First-principles data

When NaLi3CoTeO6 (C2, no. 5) is calculated with r2SCAN+U, the electron effective mass m_n* (density of states) is 0.68 mₑ, the electron effective density of states (Nc) at 300 K is 1.4e+19 per cm³, the energy of the next same-spin conduction band above the lowest conduction band is 0.84 eV, the effective mass (holes) is 3.8 mₑ, the valence band DOS mass is 3.8 mₑ and the N_V (300 K) is 1.9e+20 per cm³.
When Mg4Pd3Pt (R-3m, no. 166) is calculated with DFT-r2SCAN, the ε_2 at 3 eV excluding the intraband (Drude) term is 8.2 and the ε_2 at 5 eV excluding the intraband (Drude) term is 4.2.
When SrSc2Te4 (Cmcm, no. 63) is calculated with r2SCAN+rVV10 shifted to the HSE06 gap, the static refractive index n(0) is 3.04, the high-frequency dielectric constant is 9.23, the index of refraction n for 589 nm light is 3.76, the long-wavelength Δn is 0.074, the Δn at 589 nm is 0.155 and the direct absorption edge (α = 1 μm⁻¹) is 1.42 eV.
When ZrV (P4/nmm, no. 129) is calculated with DFT-r2SCAN, the size of the V NMR quadrupolar coupling C_Q is 1.53 MHz and the highest V NQR frequency is 0.327 MHz.